formula & case & functional & remark & result \\
\hline
(101) surface of α-cristobalite SiO$_2$ with 4.9 NH$_2$ groups per nm² & band of the rock of NH2 bonded to Si (one mode per cell) at the reacting site before the step N-H* + SiMe3(NMe2) → N-SiMe3* + HNMe2, 1.6 nm² cell & r²SCAN+rVV10 & such values missed their lab check in r2SCAN+rVV10; one of several forms of this termination & harmonic normal-mode frequency 914 cm^-1; harmonic vibrational frequency upon H-to-D isotopic substitution 764 cm^-1 \\
p(2×2) asymmetric-dimer phase of bare Si(100) & band of the umbrella of CH3 bonded to N (mixed with the antisymmetric deformation of CH3 bonded to Si; 2 modes per cell) at the reacting site after the step SiMe3(NMe2) → SiMe3* + NMe2*, 1.2 nm² cell & rev-vdW-DF2 & the product may have lower forms & intensity-weighted ⟨ν̃_harm⟩ 1413 cm^-1 \\
hydroxyl-terminated monoclinic HfO$_2$($\bar{1}$11) with 2.3 terminal and 2.3 bridged OH per nm² & band of the O-H stretch of hydrogen-bonded OH bonded to two Hf (the highest in wavenumber of 3 such; one mode per cell) at the reacting site after the step (O)2HfCl2* + H2O → (O)2HfCl(OH)* + HCl (earlier: HfCl4 binds at O-H and loses Cl as HCl, then the grafted group loses Cl as HCl to another O-H), 1.3 nm² cell & rev-vdW-DF2 & such values missed their lab check in r2SCAN+rVV10; the product may have lower forms & harmonic normal-mode frequency 3491 cm^-1 \\
NH$_2$/NH-terminated β-Si$_3$N$_4$(0001) (6.0 NH$_2$ nm⁻², 6.0 NH nm⁻²) & band of the antisymmetric Mo-F stretch of F bonded to Mo (mixed with the motion of the slab's own bonds; wag of NH2 bonded to Si; one mode per cell) at the reacting site after the step N-H* + MoF6 → N-MoF5* + HF, 1.5 nm² cell & rev-vdW-DF2 & such values missed their lab check in r2SCAN+rVV10; the product may have lower forms; less sure, as it couples to atoms that were held & harmonic normal-mode frequency 593 cm^-1 \\